First-principles data

According to HSE, Fe on Ga's site next to Li on Ga's site in beta-Ga2O3 (space group C2/m) (charge 0, spin 5/2, on the Ga site with 4 O at a mean 1.84 Å and the Ga site with 6 O at a mean 2.00 Å, about C1 symmetry, nucleus: Fe with 6 O at 1.73 to 2.11 Å, part of the defect and with the most spin) (remark: transition-metal guests' couplings missed their lab check; the orbital term is left out, and may be large) has a principal ⁵⁷Fe hyperfine value (smallest in size) of -10.9 MHz, a principal ⁵⁷Fe hyperfine value (middle in size) of -12.0 MHz, a principal ⁵⁷Fe hyperfine value (largest in size) of -21.5 MHz and a core-polarization part of the isotropic ⁵⁷Fe hyperfine coupling of -24.5 MHz.